Simulation summary

- Gd3Pd3CdSn2 in Amm2: r2SCAN meta-GGA (remark: doubtful: it includes the strain energy of another functional's geometry) ΔE_mix vs. P-62m GdPdSn and P-62m GdPdCd 10.47 meV/atom